According to PET-OMAD-S (machine-learned potential), trigonal Y3AuAg2 [P-3m1, #164] has an arithmetic mean of the Voigt and Reuss shear moduli of 29.62 GPa, a polycrystalline Young's modulus (Hill) of 78.54 GPa, a C11 of 118.8 GPa, a C12 of 56.96 GPa, a C13 of 50.48 GPa and a C33 of 123.4 GPa.
According to PET-MAD-S 1.6 (machine-learned potential), orthorhombic ordered Sr0.75Ca0.25O [Cmmm, #65] has an arithmetic mean of the Voigt and Reuss shear moduli of 62.07 GPa, a polycrystalline Young's modulus (Hill) of 152.3 GPa, a Hill-averaged Poisson ratio of 0.227, an aggregate compressional wave velocity VP of 6.151 km/s, a transverse elastic wave velocity in the polycrystal of 3.657 km/s and a Debye temperature (elastic) of 474.4 K.
According to MACE-MPA-0 (machine-learned potential), tetragonal Mg3Sc2Fe [P4/mmm, #123] has an arithmetic mean of the Voigt and Reuss shear moduli of 30.26 GPa, a polycrystalline Young's modulus (Hill) of 76.19 GPa, a C11 of 117.5 GPa, a C12 of 16.38 GPa, a C13 of 36.87 GPa and a C33 of 66.45 GPa.
According to rVV10, triclinic Al2Sn4O11 [P-1, #2] has an arithmetic mean of the Voigt and Reuss shear moduli of 59.82 GPa, a polycrystalline Young's modulus (Hill) of 155.8 GPa, a maximum zone-centre vibrational frequency of the computational cell of 974.5 cm^-1 and a Hill-averaged Poisson ratio of 0.302.